DFT results

- amorphous In-Ga oxide (In:Ga = 1:1), In atom (with a share of the trapped electrons; neighbours O at 2.17, 2.18, 2.18 and 2.24 Å; nearest metal Ga at 3.09 Å; 1.96 Å from the defect) at an O vacancy (charge 0; the missing O was bonded to 3 In and 1 Ga; nearest metals Ga at 1.5 Å, In at 2.0 Å, In at 2.4 Å, In at 2.5 Å and Ga at 3.5 Å): LAK on r²SCAN geometries (remark: such values missed their lab check, which had only other elements; a learned potential made the glass) ¹¹⁵In quadrupolar coupling constant C_Q 318 MHz, quadrupolar asymmetry parameter ηQ 0.11
- a-InGaO (In:Ga = 2:1), In atom (bonded to 5 O at 2.06 to 2.42 Å), defect-free, melt-quenched sample 5: r²SCAN (remark: such values missed their lab check, which had only other elements; a learned potential made the glass) ¹¹⁵In quadrupolar coupling constant C_Q 260 MHz, quadrupolar asymmetry parameter ηQ 0.46
- a-InGaO (In:Ga = 3:1), In atom (bonded to 5 O at 2.05 to 2.30 Å), defect-free, melt-quenched sample 5: r²SCAN (remark: such values missed their lab check, which had only other elements; a learned potential made the glass; the sign means little, as η is near 1) ¹¹⁵In quadrupolar coupling constant C_Q -300 MHz, quadrupolar asymmetry parameter ηQ 0.92
- non-crystalline In2O3, In atom (bonded to 5 O at 2.07 to 2.24 Å), defect-free, melt-quenched sample 7: HSE06 on r²SCAN geometries (remark: such values missed their lab check, which had only other elements; a learned potential made the glass) ¹¹⁵In quadrupolar coupling constant C_Q 201 MHz
- amorphous 10:1:1 indium-gallium-zinc oxide, In atom (bonded to 5 O; 3.16 Å from the defect) at an O vacancy holding one H (charge -1; as H on metal; the missing O was bonded to 4 In; nearest metals In at 2.0 Å, In at 2.5 Å, In at 2.5 Å, Ga at 2.7 Å and In at 3.2 Å): LAK on r²SCAN geometries (remark: such values missed their lab check, which had only other elements; a learned potential made the glass; it may ionize in a larger cell; metals trap two of the electrons, and in HSE06 such forms are almost never as stable as charge +1; includes a lasting rearrangement of the glass) ¹¹⁵In quadrupolar coupling constant C_Q 318 MHz
- non-crystalline InGaZnO4, In atom (bonded to 5 O; 3.91 Å from the defect) at an O vacancy holding one H (charge -1; as H on metal; the missing O was bonded to 3 In and 1 Zn; nearest metals In at 1.7 Å, Zn at 1.7 Å, In at 2.1 Å, In at 2.5 Å and Ga at 3.6 Å): LAK on r²SCAN geometries (remark: such values missed their lab check, which had only other elements; a learned potential made the glass; it may ionize in a larger cell; metals trap two of the electrons, and in HSE06 such forms are almost never as stable as charge +1) ¹¹⁵In quadrupolar coupling constant C_Q 274 MHz
- amorphous 3:2:1 indium-gallium-zinc oxide, In atom (bonded to 6 O at 2.11 to 2.37 Å), defect-free, melt-quenched sample 6: HSE06 on r²SCAN geometries (remark: such values missed their lab check, which had only other elements; a learned potential made the glass) ¹¹⁵In quadrupolar coupling constant C_Q 209 MHz
- amorphous In-Zn oxide (In:Zn = 5:1), In atom (bonded to 5 O; 3.91 Å from the defect) at interstitial H (charge +1; as a hydroxyl; nearest metals In at 2.6 Å, In at 2.8 Å, In at 2.9 Å, In at 2.9 Å and In at 3.1 Å): r²SCAN (remark: such values missed their lab check, which had only other elements; a learned potential made the glass) ¹¹⁵In quadrupolar coupling constant C_Q 238 MHz, quadrupolar asymmetry parameter ηQ 0.84
- amorphous 4:1:1 indium-gallium-zinc oxide, In atom (bonded to 5 O at 2.08 to 2.17 Å), defect-free, melt-quenched sample 5: r²SCAN (remark: such values missed their lab check, which had only other elements; a learned potential made the glass) ¹¹⁵In quadrupolar coupling constant C_Q 371 MHz, quadrupolar asymmetry parameter ηQ 0.16
- amorphous 2:3:1 indium-gallium-zinc oxide, In atom (bonded to 5 O at 2.07 to 2.18 Å), defect-free, melt-quenched sample 7: HSE06 on r²SCAN geometries (remark: such values missed their lab check, which had only other elements; a learned potential made the glass) ¹¹⁵In quadrupolar coupling constant C_Q -137 MHz
- amorphous 2:1:2 indium-gallium-zinc oxide, In atom (bonded to 5 O; 3.16 Å from the defect) at interstitial H (charge +1; as a hydroxyl; nearest metals Zn at 2.5 Å, Zn at 2.5 Å, Ga at 2.5 Å, In at 2.7 Å and In at 3.2 Å): r²SCAN (remark: such values missed their lab check, which had only other elements; a learned potential made the glass) ¹¹⁵In quadrupolar coupling constant C_Q -259 MHz, quadrupolar asymmetry parameter ηQ 0.85
- amorphous 3:1:1 indium-gallium-zinc oxide, In atom (bonded to 6 O; 3.95 Å from the defect) at interstitial H (charge -1; as H on metal; nearest metals Zn at 1.6 Å, In at 1.9 Å, In at 2.3 Å, Zn at 3.0 Å and Zn at 3.5 Å): HSE06 on r²SCAN geometries (remark: such values missed their lab check, which had only other elements; a learned potential made the glass; usually not the lowest form at this charge) ¹¹⁵In quadrupolar coupling constant C_Q -138 MHz
- a-InZnO (In:Zn = 2:1), In atom (bonded to 6 O; 2.74 Å from the defect) at interstitial H (charge +1; as a hydroxyl; nearest metals Zn at 2.4 Å, Zn at 2.6 Å, In at 2.7 Å, In at 2.9 Å and In at 2.9 Å): r²SCAN (remark: such values missed their lab check, which had only other elements; a learned potential made the glass) ¹¹⁵In quadrupolar coupling constant C_Q 164 MHz, quadrupolar asymmetry parameter ηQ 0.64
- amorphous 5:1:6 indium-gallium-zinc oxide, In atom (neighbours O at 2.08, 2.08, 2.11, 2.12 and 2.25 Å; nearest metal Zn at 3.07 Å; 2.55 Å from the defect) at interstitial H (charge +1; as a hydroxyl; nearest metals In at 2.5 Å, In at 2.6 Å, In at 2.7 Å, Ga at 2.7 Å and Zn at 3.0 Å): LAK on r²SCAN geometries (remark: such values missed their lab check, which had only other elements; a learned potential made the glass) ¹¹⁵In quadrupolar coupling constant C_Q 166 MHz, quadrupolar asymmetry parameter ηQ 0.85
- a-InGaO (In:Ga = 1:2), In atom (bonded to 5 O; to 6 O without the defect; 3.12 Å from the defect) at an O vacancy (charge 0; the missing O was bonded to 3 Ga; nearest metals Ga at 1.5 Å, Ga at 1.6 Å, Ga at 2.6 Å, In at 3.1 Å and Ga at 3.4 Å): HSE06 on r²SCAN geometries (remark: such values missed their lab check, which had only other elements; a learned potential made the glass) ¹¹⁵In quadrupolar coupling constant C_Q -416 MHz
- amorphous In-Zn oxide (In:Zn = 1:1), In atom (bonded to 4 O; 3.60 Å from the defect) at interstitial H (charge -1; as a hydroxyl; nearest metals Zn at 2.6 Å, Zn at 2.6 Å, In at 2.7 Å, In at 2.7 Å and Zn at 3.0 Å): r²SCAN (remark: such values missed their lab check, which had only other elements; a learned potential made the glass; it may ionize in a larger cell; metals trap two of the electrons, and in HSE06 such forms are almost never as stable as charge +1; includes a lasting rearrangement of the glass) ¹¹⁵In quadrupolar coupling constant C_Q 325 MHz, quadrupolar asymmetry parameter ηQ 0.15
- amorphous In-Ga oxide (In:Ga = 1:5), In atom (bonded to 6 O; 3.71 Å from the defect) at an O vacancy (charge 0; the missing O was bonded to 3 Ga; nearest metals Ga at 1.4 Å, Ga at 1.6 Å, Ga at 2.8 Å, Ga at 3.2 Å and Ga at 3.4 Å): HSE06 on r²SCAN geometries (remark: such values missed their lab check, which had only other elements; a learned potential made the glass) ¹¹⁵In quadrupolar coupling constant C_Q 113 MHz
- amorphous 3:1:2 indium-gallium-zinc oxide, In atom (bonded to 5 O; 2.50 Å from the defect) at an O vacancy (charge +2; the missing O was bonded to 3 In; nearest metals In at 2.5 Å, In at 2.6 Å, In at 3.0 Å, Zn at 3.2 Å and Zn at 3.4 Å): LAK on r²SCAN geometries (remark: such values missed their lab check, which had only other elements; a learned potential made the glass) ¹¹⁵In quadrupolar coupling constant C_Q 393 MHz
- amorphous 1:2:1 indium-gallium-zinc oxide, In atom (bonded to 5 O; 3.81 Å from the defect) at an O vacancy holding one H (charge +1; as H on metal; the missing O was bonded to 2 Ga and 1 Zn; nearest metals Ga at 1.7 Å, Zn at 2.2 Å, Ga at 2.9 Å, Ga at 3.0 Å and Zn at 3.3 Å): HSE06 on r²SCAN geometries (remark: such values missed their lab check, which had only other elements; a learned potential made the glass; includes a lasting rearrangement of the glass) ¹¹⁵In quadrupolar coupling constant C_Q 96 MHz
- amorphous 5:1:3 indium-gallium-zinc oxide, In atom (bonded to 5 O at 2.05 to 2.25 Å), defect-free, melt-quenched sample 5: r²SCAN (remark: such values missed their lab check, which had only other elements; a learned potential made the glass) ¹¹⁵In quadrupolar coupling constant C_Q 246 MHz, quadrupolar asymmetry parameter ηQ 0.66
- amorphous 1:3:2 indium-gallium-zinc oxide, In atom (bonded to 5 O and 1 H; to 5 O without the defect; 2.10 Å from the defect) at interstitial H (charge -1; as H on metal; nearest metals Ga at 1.8 Å, In at 2.1 Å, Ga at 2.5 Å, Zn at 2.6 Å and Ga at 2.6 Å): HSE06 on r²SCAN geometries (remark: such values missed their lab check, which had only other elements; a learned potential made the glass; usually not the lowest form at this charge) ¹¹⁵In quadrupolar coupling constant C_Q 295 MHz
- amorphous 1:3:6 indium-gallium-zinc oxide, In atom (bonded to 6 O; 3.56 Å from the defect) at interstitial H (charge -1; as a hydroxyl; nearest metals Zn at 2.6 Å, Zn at 2.6 Å, Zn at 2.6 Å, Ga at 2.6 Å and Zn at 2.8 Å): r²SCAN (remark: such values missed their lab check, which had only other elements; a learned potential made the glass; it may ionize in a larger cell; metals trap two of the electrons, and in HSE06 such forms are almost never as stable as charge +1; includes a lasting rearrangement of the glass) ¹¹⁵In quadrupolar coupling constant C_Q -259 MHz, quadrupolar asymmetry parameter ηQ 0.78
- amorphous In-Zn oxide (In:Zn = 1:2), In atom (bonded to 4 O; to 5 O without the defect; 2.64 Å from the defect) at an O vacancy (charge +2; the missing O was bonded to 2 In and 2 Zn; nearest metals Zn at 2.2 Å, In at 2.5 Å, Zn at 2.6 Å, In at 2.6 Å and Zn at 3.3 Å): HSE06 on r²SCAN geometries (remark: such values missed their lab check, which had only other elements; a learned potential made the glass) ¹¹⁵In quadrupolar coupling constant C_Q 173 MHz